Simulation summary

We ran LDA on the rock-salt indium nitride (001) surface in No. 225 (thickness t = 11.6 Å) and found that its D(E) averaged from about 0.2 eV below to about 0.2 eV above E_F is 0.175 states/eV per atom.
When the cubic cesium lithium chromate (110) surface in No. 216 (thickness t = 8.7 Å) is calculated with PBE0 (remark: doubtful), the EA is 3.57 eV.
When neutral V_Hf (site 1 of 2) in rhombohedral Hf2ZrTiN4 in No. 160 (32-atom host supercell) is calculated with PBEsol, the D(E) averaged from about 0.4 eV below to about 0.4 eV above E_F is 0.297 states/eV per atom.
When neutral V_O (next to 2 Si and 1 Sn) in monoclinic ordered Sn0.25Si0.75O2 in No. 12 (48-site supercell, all Δμ = 0 relative to the elemental phases) is calculated with vdW-DF-cx (remark: doubtful: it includes the strain energy of another functional's geometry), the defect formation enthalpy ΔH_f is 4.49 eV.
When the orthorhombic calcium fluoride (010) surface in No. 26 (thickness t = 8.3 Å) is calculated with HSE06@PBE, the calculated energy band gap is 7.97 eV. In experiments on bulk CaF2 (Fm-3m), the band gap is 12.5 eV.
When neutral V_Y in trigonal lanthanum yttrium oxide in No. 156 (30-site supercell, all Δμ = 0 relative to the elemental phases) is calculated with MACE-MPA-0 (machine-learned potential), the defect formation enthalpy ΔH_f is 9.72 eV.
When the (110) surface of FeSb2 in Pnnm (8.6 Å film) is calculated with WC (remark: doubtful), the D(E) averaged from about 0.2 eV below to about 0.2 eV above E_F is 1.036 states/eV per atom.
We ran PBE+D3 on the rhombohedral HgZnSeTe (11-20) surface in No. 160 (thickness t = 4.3 Å) (remark: doubtful: it includes the strain energy of another functional's geometry) and found that its γ_surf is 0.30 J m-2.
We ran PBEsol on the columbite titanium dioxide (001) surface (thickness t = 4.9 Å) and found that its γ_surf is 1.03 J m-2. Experiment gives TiO2 (rutile, P42/mnm) a mean surface energy of 2.2 J/m² (anhydrous surface).
When strontianite (SrCO3) in Pnma is calculated with PBE, the E_f is -2.32 eV per atom. Experiment gives it a formation enthalpy of -1220.1 kJ/mol (298 K).
When the trigonal tin dioxide (0001) surface in No. 154 (thickness t = 10.6 Å) is calculated with LDA, the EA is 5.79 eV. As measured, SnO2 (P42/mnm) has an electron affinity of 4.5 eV.
We ran PBEsol on Ga2ScAlSe6 in R3 and found that its hole effective mass (harmonic mean over directions) is 0.804 m_0.